{"formula": "Ca2AlAsO6", "sg": "Fm-3m", "xc": "r²SCAN", "remark": "doubtful", "hole effective mass (harmonic mean over directions) [m_0]": 0.951}
{"formula": "CuCd2GaO4", "sg": "I-42m", "xc": "r²SCAN", "ΔEf [eV per atom]": -1.26}
{"formula": "ZrVI6", "sg": "P-31m", "case": "at 8 GPa", "xc": "HSE06+SOC", "remark": "not the ground state", "computed energy band gap [eV]": 0.00}
{"formula": "SrZrF6 (strontium hexafluorozirconate)", "sg": "Fm-3m", "xc": "SevenNet-l3i5 (machine-learned potential)", "mean atomic volume [Å³/atom]": 22.3}
{"formula": "Li2PbGeS4", "sg": "I-42m", "case": "[001] axis strained uniaxially by -1.2%", "xc": "PBEsol", "mean atomic volume [Å³/atom]": 20.2}
{"formula": "ordered Mg0.5Zn0.5S", "sg": "I-42d", "xc": "PET-MAD-S 1.6 (machine-learned potential)", "energy difference ΔE with respect to the R3m phase [meV atom⁻¹]": -9.04}
{"formula": "wurtzite BeO", "sg": "P63mc", "xc": "PBEsol", "remark": "without LO-TO splitting", "highest optical phonon frequency at Γ [cm^-1]": 871, "measured": "highest zone-centre phonon = 1097 cm⁻¹ (bromellite, Raman)"}
{"formula": "TiSi2C3", "sg": "P3m1", "case": "+1% isotropic strain within the (10-10) plane", "xc": "rSCAN", "ΔE vs. the undeformed cell [meV atom⁻¹]": 3.157, "mean in-plane stress σ∥ (positive = tensile) [GPa]": 4.548}